Calculated properties

| formula | space group | case | theory | remark | oxygen-17 hyperfine interaction tensor eigenvalue closest to zero [MHz] | principal component of A(¹⁷O) with the second-largest magnitude [MHz] | principal component of A(¹⁷O) with the largest absolute value [MHz] | core-polarization contribution to the ¹⁷O isotropic hyperfine coupling constant [MHz] |
|---|---|---|---|---|---|---|---|---|
| wurtzite zinc oxide | - | defect pair of a vacant O site and Ag replacing Zn, charge +2, spin 1/2, about Cs symmetry, nucleus: O with 3 Zn at 1.98 to 2.01 Å and 1 Ag at 2.13 Å, 2.13 Å from the atom with the most spin | HSE06 | - | -14.5 | -14.8 | -143 | 37.0 |
| monoclinic hafnium oxide | - | defect pair of Nb replacing Hf and N replacing O, charge -1, spin 1/2, on the O site with 4 Hf at a mean 2.20 Å, about C1 symmetry, nucleus: O with 2 Hf at 2.03 to 2.12 Å and 1 Nb at 2.10 Å, 2.1 Å from the atom with the most spin | HSE06 | - | -2.13 | 6.57 | 6.83 | 0.90 |
| MgO | Fm-3m | Ti on Mg's site next to interstitial H, charge -1, spin 1, about C3v symmetry, nucleus: O with 5 Mg at 1.95 to 2.25 Å, 1 H at 2.10 Å and 1 Ti at 2.24 Å, 2.24 Å from the atom with the most spin, mean of 3 alike | HSE06 | - | 1.08 | -2.26 | 4.47 | 1.28 |
| rutile titanium dioxide | - | Pt replacing Ti, charge -1, spin 1/2, about D2h symmetry, nucleus: O with 3 Ti at 1.95 Å, 4.55 Å from the atom with the most spin, mean of 2 alike | HSE06 | - | 0.45 | -0.60 | -3.38 | -0.66 |
| rutile GeO2 | P42/mnm | Zn on Ge's site, charge +1, spin 3/2, about C2h symmetry, nucleus: O with 3 Ge at 1.89 to 1.90 Å, 2.62 Å from the atom with the most spin, mean of 4 alike | HSE06 | - | 0.55 | 0.74 | -5.30 | 1.67 |
| hafnium silicate (HfSiO₄) | I4₁/amd | defect pair of N replacing O and F replacing O, charge +1, spin 1/2, about Cs symmetry, nucleus: O with 1 Si at 1.63 Å and 2 Hf at 2.11 to 2.29 Å, 2.76 Å from the atom with the most spin, mean of 2 alike | HSE06 | - | -5.79 | -5.91 | -19.3 | 3.38 |
| zircon (ZrSiO₄) | - | defect pair of H in an interstitial position and La replacing Zr, charge -1, spin 1/2, about C1 symmetry, nucleus: O with 1 Si at 1.61 Å and 2 Zr at 2.18 to 2.21 Å, 2.21 Å from the atom with the most spin | HSE06 | this charge is never the stable one | 1.06 | 7.79 | 8.23 | 0.98 |
| HZO (HfZrO₄) | Pc | Co replacing Hf, polar orthorhombic phase, Hf and Zr in alternate (001) planes, charge +1, spin 1, about C1 symmetry, nucleus: O with 1 Co at 1.88 Å, 1 Hf at 2.14 Å and 2 Zr at 2.15 to 2.30 Å, 1.88 Å from the atom with the most spin | HSE06 | a lower, rearranged state exists; the ground state is unsure | -1.89 | -2.95 | 12.6 | -4.95 |
| corundum (alumina) | - | defect pair of Mg replacing Al and C replacing Al, charge +2, spin 1, about C1 symmetry, nucleus: O with 4 Al at 1.86 to 2.03 Å, 2.5 Å from the atom with the most spin | HSE06 | - | 0.82 | 0.85 | -26.6 | 7.52 |
| β-gallium oxide | - | defect pair of Mg replacing Ga and Al replacing Ga, charge 0, spin 1/2, on the Ga site with 6 O at a mean 2.00 Å and the Ga site with 6 O at a mean 2.00 Å, about C1 symmetry, nucleus: O with 2 Ga at 1.86 Å and 1 Al at 1.88 Å, 2.65 Å from the atom with the most spin | HSE06 | - | -0.17 | -0.40 | -26.7 | 7.14 |
| w-aluminum nitride | - | defect pair of O replacing N and Ga replacing Al, charge 0, spin 1/2, about Cs symmetry, nucleus: O with 3 Al at 1.81 to 1.83 Å, part of the defect, 2.51 Å from the atom with the most spin | HSE06 | this charge is never the stable one | -179 | -179 | -235 | 12.0 |
| cubic yttrium oxide | - | Ca replacing Y, charge 0, spin 1/2, on the Y site with 6 O at a mean 2.28 Å, about C1 symmetry, nucleus: O with 3 Y at 2.24 to 2.28 Å and 1 Ca at 2.37 Å, 2.96 Å from the atom with the most spin | HSE06 | a lower, rearranged state exists | 1.75 | 1.80 | -12.6 | 3.93 |
| monoclinic zirconia | - | defect pair of Hf replacing Zr and Ga replacing Zr, charge 0, spin 1/2, about C1 symmetry, nucleus: O with 3 Zr at 2.05 to 2.21 Å, 2.72 Å from the atom with the most spin | HSE06 | a lower, rearranged state exists | -1.76 | -2.13 | -27.2 | 7.01 |
| hexagonal lanthanum oxide | P3̄m1 | Ni replacing La, charge 0, spin 3/2, about C3v symmetry, nucleus: O with 1 Ni at 1.86 Å and 3 La at 2.53 to 2.59 Å, 1.86 Å from the atom with the most spin, mean of 3 alike | HSE06 | - | -4.20 | -16.7 | -27.1 | 11.2 |
| rutile SnO2 | P42/mnm | N on O's site next to N on O's site, charge 0, spin 1, about C2h symmetry, nucleus: O with 3 Sn at 2.06 to 2.07 Å, 2.93 Å from the atom with the most spin, mean of 4 alike | HSE06 | - | -0.01 | -0.12 | -3.79 | 0.83 |
| alpha-quartz silica | - | defect pair of S replacing O and Al replacing Si, charge +2, spin 1/2, about C1 symmetry, nucleus: O with 1 S at 1.58 Å and 1 Si at 1.74 Å, 1.58 Å from the atom with the most spin | HSE06 | - | 8.97 | 9.82 | -81.1 | 24.8 |